{"formula": "Mn3AlC", "sg": "Pm-3m", "measured": "ordered moment = 1.25 μB (perovskite type, for Mn), saturation moment per atom = 0.75 μB (cubic perovskite)", "xc": "r2SCAN meta-GGA", "site magnetic moment (max.) [μB]": 2.96, "magnetic polarization J [T]": 0.00, "magnitude of the spin polarisation P at the Fermi energy [%]": 0.00, "FM stabilisation energy against the most favourable competing order [meV per magnetic atom]": -16}
{"formula": "P2S7", "sg": "P-1", "xc": "r2SCAN+rVV10", "atomic volume [Å³ per atom]": 24}
{"formula": "Y4Fe3Al16", "sg": "P4/mmm", "xc": "r2SCAN meta-GGA", "remark": "the magnetic order is undecided", "site magnetic moment (max.) [μB]": 1.83, "magnetic polarization J [T]": 0.00, "magnitude of the spin polarisation P at the Fermi energy [%]": 0.00, "FM stabilisation energy against the most favourable competing order [meV per magnetic atom]": -65}
{"formula": "YbNi2", "sg": "Fd-3m", "xc": "r2SCAN meta-GGA", "mass density [g/cm³]": 11.01, "energy above the lowest-energy combination of other phases [meV/atom]": -35, "atomisation energy per atom [eV atom⁻¹]": 4.09, "Fermi-level density of states [per eV per atom]": 1.66}
{"formula": "Sr2Mg2Al15(0001) surface", "sg": "R-3m", "xc": "r2SCAN meta-GGA", "E_surf [J/m2]": 0.8}
{"formula": "TiRh4In3", "sg": "I4/mmm", "xc": "r2SCAN with the RPA's correction", "RPA-corrected average energy of a set of vacancies [eV]": 1.57}
{"formula": "MoMn16Rh15Si16", "sg": "Cm", "xc": "r2SCAN meta-GGA", "heat of formation [eV atom⁻¹]": -0.7}
{"formula": "Ti8W2Ir(11-1) surface", "sg": "C2/m", "xc": "r2SCAN meta-GGA", "E_surf [J/m2]": 2.2}
{"formula": "Y2Rh", "sg": "I4/mcm", "xc": "r2SCAN meta-GGA", "remark": "the magnetic order is undecided", "net spin moment [Bohr magnetons per atom]": 0.1}
{"formula": "Cs2PtC2", "sg": "P-3m1", "xc": "DD-RSH-CAM with spin-orbit coupling", "calculated band gap Eg [eV]": 2.2}
{"formula": "orthorhombic Bi2SiO5", "sg": "Cmc21", "xc": "a fit to the RPA's screening (on r2SCAN's bands)", "screening wavenumber [Å⁻¹]": 1.35}
{"formula": "tetragonal BaTiO3", "sg": "P4mm", "xc": "r2SCAN for the defects, against the other code's G0W0 band edges", "Fermi-level limit for hole doping measured upward from the one-shot GW valence band top [eV]": 0.91, "n-type dopability limit EC − EF (EC from one-shot GW) [eV]": -0.77}